{"compound": "IrGeP", "space_group": "Pmn21", "method": "DFT-HSE06", "computed smallest direct gap [eV]": 1.098, "reciprocal of the direction-averaged inverse hole effective mass [m0]": 0.189}
{"compound": "HfTi2Si2 (100)", "space_group": "P4/mbm", "system": "t_film = 10.3 Å", "method": "DFT-PBEsol", "vacuum work function [eV]": 3.95}